Calculations on substitutional Mo on the Ru site (Mo_Ru) (next to 4 Al and 4 Ti) in Ti2Ru3IrAl2 (P4/mmm) (1 of 12 replaced) with r2SCAN+rVV10 yield a density of states within about 0.4 eV of the Fermi level of 0.447 states/eV per atom.